Calculated properties

## one F atom replacing one O atom in amorphous In-Ga-Zn oxide (In:Ga:Zn atomic ratio 4:1:1), at an O site originally bonded to In at 2.12 Å, In at 2.15 Å, In at 2.17 Å, In at 2.20 Å
HSE results
remark: a learned potential made the glass; not checked against measurements; one site in one model
Fermi level, counted upwards from the conduction band minimum, at which the ion takes two electrons and parts into a neutral O vacancy and a distant ion (charge +1): 0.94 eV

## ligand redistribution IrCl(CO)3(g) + SiH(CH3)3(g) → IrH(CO)3(g) + SiCl(CH3)3(g)
PW6B95-D3(BJ)//ωB97X-D3(BJ) results
remark: not checked against measurements
enthalpy of the singlet transition state for step 1 of 2 relative to the separated reactants at 298 K: 26.7 kJ mol⁻¹

## a shorted capacitor of wurtzite Al0.67Sc0.33N (0001) between Pt(111) electrodes, 8 cation planes thick, ordered alloy with zigzag chains of the rarer cation, fcc Pt strained to fit the film, abrupt single-domain model, with Nb in place of the metal of the electrode's first plane at its top interface, polarized away from the top interface, at the interface that the polarization points away from
r2SCAN+rVV10 results
remark: not checked against measurements; an electrode reconstructed
areal density of N(film)–Nb(electrode) contacts: 25.3 per nm²
min. contact length (film N to electrode Nb): 2.30 Å
mean interfacial bond length between film N and electrode Nb: 2.38 Å
areal density of Al(film)–Nb(electrode) contacts: 14.5 per nm²
min. contact length (film Al to electrode Nb): 2.72 Å
mean interfacial bond length between film Al and electrode Nb: 2.94 Å

## Si replacing Co at the coincidence-site interface joining the (001) face of B20 CoSi to the (0001) face of Ti, substituting for Co 0.4 Å from the interface plane, one antisite atom per 1.15 nm², matched at 6:15 surface cells, rotated by 0°, Ti strained by 3.4% and -0.5%
r²SCAN results
remark: not checked against measurements; an idealized interface, with no sites tried inside the Ti; the partner has distorted; r2SCAN probably overstates its magnetism; a lower, rearranged form isn't counted; may not be fully relaxed; the host has moments that may be an artifact; the interface was relaxed in a higher electronic state
solute segregation energy, referenced to a substitutional site in bulk CoSi (negative values favour segregation): -1.62 eV

## Ir(MeCp)(cod) adsorbed on Ir(211) precovered with 7.7 NH per nm², 1.82 nm² cell, cod: 1,5-cyclooctadiene
RPBE//rev-vdW-DF2 results
remark: the same calculation in rev-vdW-DF2 missed its lab check on clean surfaces; an adsorbate's ring lies on the surface, and has nearly left its metal; it binds differently on the clean surface
adsorption energy difference from the bare surface (positive if weaker): 1.61 eV

## unpassivated Cu(100) surface, reaction AlMe3 → AlMe2* + Me* (dissociative adsorption), 1.01 nm² cell
rev-vdW-DF2//r2SCAN+rVV10 results
remark: r2SCAN+rVV10 missed its lab check on barriers; the saddle may be that of another motion
surface reaction barrier from the adsorbed reactant, E_act: 0.29 eV
TS energy vs. separated reactants: -0.66 eV
reverse reaction barrier: 0.13 eV
effective energy barrier (largest climb from any state to any later state on the path): 0.29 eV

## amorphous In-Zn oxide (In:Zn = 5:1), O atom (neighbours In at 2.07 Å (which has 5 O), In at 2.09 Å (5 O), In at 2.12 Å (5 O)), defect-free, quenched sample 7, 1 eV broadening, energy scale calibrated to ZnO's measured peak
LAK with a full core hole on r2SCAN geometries results
remark: not checked against measurements; a learned potential made the glass
absolute height of the 1st of 3 peaks in the oxygen K-edge absorption spectrum: 0.74 Mb
cross section at the 2nd of 3 maxima in the O K-edge NEXAFS: 0.85 Mb
oxygen K-edge X-ray absorption cross section at peak 3 of 3: 0.91 Mb

## HfSi2 in Cmcm, free-standing 0.58 nm diameter [001] nanowire, 6 atoms per repeat, as Hf2Si4
r²SCAN results
bond deficit of the ideal cut normalised to the bulk bond count (r_cut = 3.23 Å): 38 %
proportion of under-coordinated atoms in the unrelaxed, as-cut geometry: 100 %

## Si vacancy with added H near the interface of pseudomorphic Si0.75Ge0.25 on Si(001), 3.4 Å into the Si from interface 1
r²SCAN results
remark: one site in one model; this method missed its lab check
Si–H bond length in charge state 0: 1.484 Å
harmonic-approximation Si-H stretch wavenumber ν̃ at q = 0: 2169 cm⁻¹
anharmonic ν(Si-H), q = 0: 2077 cm⁻¹
harmonic ω(Si-D) at charge state 0: 1561 cm⁻¹
anharmonic fundamental Si–²H stretch wavenumber, charge state 0: 1514 cm⁻¹

## the reaction RuO(Cp)* → RuO* + (Cp)* on Ru(10-15)
harmonic transition-state theory on RPBE//rev-vdW-DF2 results
remark: an adsorbate's ring lies on the surface, and has nearly left its metal; the barrier may be too low, as DFT didn't follow the whole path
log10 of the forward rate constant in s⁻¹ at 200 °C: 9.0
log10 of the forward rate constant in s⁻¹ at 300 °C: 9.7
log10 of the forward rate constant in s⁻¹ at 400 °C: 10.2

## anatase TiO2 with 2 W for Ti and 1 Ti vacancy in 16 formula units, lowest arrangement found, stress-free, space group C2, the ideal anatase cell's axes a ≤ b, single domain at 0 K and fixed strain
LDA results
remark: the same calculation in r2SCAN+rVV10 missed its lab check
mean static relative permittivity: 42.7
static dielectric constant ε_0 in the a direction: 52.5
static dielectric tensor component ε_bb: 52.5
ε_c(0): 23.3

## theta-aluminum(III) oxide, vacancy–hydrogen defect pair (V(Al)–H(i)), charge +1, spin 3/2, on the Al site with 4 O at a mean 1.77 Å, about Cs symmetry, nucleus: O with 2 Al at 1.91 Å, with the most spin
r2SCAN on HSE06 geometries results
¹⁷O quadrupolar coupling constant C_Q: -15.0 MHz
site spin magnetisation (Voronoi-cell integration): 0.888 electrons

## aluminium nitride, sulfur–zirconium defect pair (S(N)–Zr(Al)), charge -1, spin 1/2, about C1 symmetry, nucleus: Zr with 4 N at 2.13 to 2.50 Å and 1 S at 2.42 Å, part of the defect and with the most spin
DD-PBE0 on HSE06 geometries results
remark: not checked against measurements; the ground state is unsure
⁹¹Zr quadrupole coupling constant C_Q: 5.55 MHz

## interstitial F near the interface of amorphous Al2O3 on amorphous InGaZn4O7, 0.1 Å into the amorphous Al2O3 from interface 1, bonded to 1 Al + 1 Zn at charge +1, bonded to 2 Al at charge -1
HSE results
remark: one site in one model; the defect moves or rebonds away from this site
net spin magnetic moment in charge state -1: 0.00 μB
d(F–Al), shortest bond of the F atom, q = -1: 1.913 Å
IAO atomic charge of F for the defect in charge state -1: -0.57 e

## amorphous indium gallium zinc oxide with an atomic ratio of In:Ga:Zn = 2:1:3, Zn atom (bonded to 4 O at 1.92 to 2.05 Å), defect-free, quenched sample 6
r²SCAN results
remark: such values missed their lab check; a learned potential made the glass
zinc-67 quadrupolar coupling C_Q: 15.0 MHz
quadrupolar asymmetry: 0.21

## gaseous HfBr2, name: hafnium dibromide
binary-encounter-Bethe (BEB) theory on G0W0 levels//ωB97X-D3(BJ) results
remark: not checked against measurements; spin-contaminated
σ_ion (total, electron impact, 50 eV): 13.9 Å²
σ_ion (total, electron impact, 70 eV): 13.8 Å²
σ_ion (total, electron impact, 100 eV): 12.8 Å²
σ_ion (total, electron impact, 200 eV): 9.46 Å²
σ_ion (total, electron impact, 500 eV): 5.28 Å²
σ_ion (total, electron impact, 1000 eV): 3.14 Å²

## amorphous-phase HfF4, ligand transfer F* + SiHCl(CH3)2 → H* + SiFCl(CH3)2, which hands H to a top Hf atom (originally bonded to 6 F), 1.39 nm² cell
r2SCAN+rVV10 results
remark: one site of one small amorphous model
net Bader charge on the reacting F atom at the saddle point: -0.81 e
net Bader charge on the reacting Hf atom at the saddle point: 2.82 e
net Bader charge on the reacting Si atom at the saddle point: 2.96 e
net Bader charge on the reacting H atom at the saddle point: -0.64 e

## amorphous indium gallium zinc oxide with an atomic ratio of In:Ga:Zn = 1:4:1, 102 O atoms, defect-free, quenched sample 3
r²SCAN results
remark: not checked against measurements; a learned potential made the glass
average initial-state chemical shift in O 1s binding energy for the 27 atoms coordinated to 1 In and 2 Ga, with respect to the mean over all oxygen atoms: 0.00 eV
avg. O 1s ΔBE vs. overall mean (initial state, 4 sites bonded to 1 In + 2 Ga + 1 Zn): 0.33 eV
avg. O 1s ΔBE vs. overall mean (initial state, 7 sites bonded to 1 In + 1 Ga + 1 Zn): -0.24 eV
avg. O 1s ΔBE vs. overall mean (initial state, 3 sites bonded to 1 In + 1 Ga + 2 Zn): -0.14 eV

## rutile MgF2 in P42/mnm, Au on Mg's site, in the growth that favours it most, with chemical potentials relative to the elements of 0 eV for Au and -8.31 eV for Mg
r2SCAN with HSE06 band edges results
remark: an unsure finite-size correction; not checked against measurements
defect formation energy at the valence band maximum (q = +2): -2.61 eV
defect formation energy at the valence band maximum (q = -3): 23.21 eV

## the aqueous cleavage of the Al-As bond of Al(OH)2(H2O)-AsH2 (a cluster model of AlAs) by HBr, 3 further explicit waters, etchant at 1 mol/L, its parts already together, an alternative to the lowest path found, a path on which the metal first binds the new group
r2SCAN-D4/SMD//B3LYP-D4 results
remark: this method missed its lab check; the metal has fewer neighbors than in many solids, so may react far more easily than its film; the metal may hold too few waters; ωB97M-V's barriers on metals are below measured ones
ΔG‡ at 25 °C (maximum rise in G from the reactants or any prior minimum): 44.2 kJ mol⁻¹

## SH/H-terminated Ge(100)-(2×1) (one of each per dimer, all SH on the same side of the dimer row), band of the bend of SH bonded to Ge (2 modes per cell) at the reacting site before the step S-H* + MoO2Cl2 → S-MoO2Cl* + HCl, 1.3 nm² cell
GGA-PBEsol results
remark: not checked against measurements
absolute IR intensity A per cell (E-field perpendicular to the surface): 1.1 km/mol

## perovskite SrZrO3 with 1 C for Zr in 8 formula units, stress-free, space group P1
r2SCAN+rVV10 results
remark: not checked against measurements
maximum oxygen offset with respect to its site in the ideal structure: 0.77 Å

## P at the coherent Ir(111)/Ru(0001) interface, substituting for Ir 1.1 Å from the interface plane, one solute atom per 0.77 nm², matched at 1:1 surface cells, rotated by 0°, Ru strained by 0.5% and 0.5%
r²SCAN results
remark: not checked against measurements; an idealized interface, with no sites tried inside the Ru
ΔE_seg (bulk Ir substitutional reference, negative = exothermic segregation): -0.05 eV

## Al-doped m-ZrO2 (P21/c), 12.5 cat% Al, with 3.12% compensating O vacancies, clamped to the polar phase's (001) plane at 0% biaxial strain, in its own lowest orientation, one quasi-random Zr28Al4O62 cell
r2SCAN+rVV10 results
crystallographic density: 5.549 g/cm^3
effective polar phonon wavenumber: 344 cm⁻¹

## an NbOI2-type monolayer of NbOClI (Cl and I on alternate bridges, with the metals paired across Cl), in a form with no polar shift, on its own relaxed lattice
LDA results
remark: not checked against measurements; it has no polar well
energy relative to the polar phase: 0.0 meV per 8-atom cell

## Al(CH2CHCH2)Cl* → AlCl* + CH2CHCH2* on Al-terminated NiAl(100)
harmonic transition-state theory on RPBE//rev-vdW-DF2 results
remark: the saddle has no imaginary mode on a rigid slab; the barrier may be too low, as DFT didn't follow the whole path
log10 of the forward rate constant in s⁻¹ at 200 °C: 7.2
log10 of the forward rate constant in s⁻¹ at 300 °C: 8.1
log10 of the forward rate constant in s⁻¹ at 400 °C: 8.7
log10(k_rev/s⁻¹) at 300 °C, per site at unit coverages: 0.1

## a-InGaZnO4 terminated by OH at an areal density of 6.9 nm⁻², band of the Si-H stretch of SiH3 bonded to O (the 2nd highest in wavenumber of 3 such; one mode per cell) at the reacting site before the step O-SiH3* + H2O → O-SiH2(OH)* + H2 (earlier: SiH3(NiPr2) binds at O-H and loses NiPr2 as HNiPr2), 1.2 nm² cell
r2SCAN+rVV10 results
remark: not checked against measurements; one small patch, and a learned potential made the glass
absolute IR intensity A per cell (E-field perpendicular to the surface): 32 km/mol

## [Pb(C2O4)(H2O)3] = [Pb(C2O4)(OH)(H2O)2]⁻ + H⁺ in aqueous solution, ligand, in any protonation state: oxalate
r2SCAN-D4/SMD//B3LYP-D4 with 12 explicit outer waters results
remark: the same calculation in ωB97M-V/SMD missed its lab check; the method's mean absolute error on like measurements is 2.6 log units
acidity constant pK_a at 25 °C: 5.9

## gas-phase insertion ScCp2Cl + SiF2 → Sc(SiClF2)Cp2
ωB97X-D3(BJ) results
remark: the bond is only partly broken in the product
Hirshfeld partial charge on Sc in the reaction product: 0.31 e
Hirshfeld partial charge on Si in the reaction product: 0.29 e

## SiO2/Si(001) at 1.5% biaxial tensile strain, Si atom (bonded to 3 Si at 2.37 to 2.48 Å; 2.1 Å from the defect's centre; 8.6 Å into the Si from the interface) at a Si vacancy (charge +1; spin moment 1 μB; 7.6 Å into the Si from the interface) in a stack
r2SCAN ΔSCF on HSE06 geometries results
remark: atoms' shifts narrowly missed their lab check; one small model of the interface; the mean of any spin-split line; the frozen core made Si's shifts 12% too large in test molecules
change in the same atom's Si 2p binding energy on introducing the defect: 0.45 eV

## isolated Fe adatom at the A-type step (square microfacet) of Rh(111)
RPBE results
energy change for attachment to the step from the lower terrace, relative to the terrace site: -0.850 eV

## indium gallium oxide (amorphous, 3 In per 1 Ga), O atom (bonded to 2 In and 1 Ga; 3.47 Å from the defect) at an O vacancy (charge 0; the missing O was bonded to 3 In; nearest metals In at 1.6 Å, In at 1.8 Å, In at 2.3 Å, Ga at 3.6 Å and In at 3.8 Å)
r²SCAN results
remark: such values missed their lab check; a learned potential made the glass
C_Q(¹⁷O): 4.17 MHz
quadrupolar asymmetry: 0.04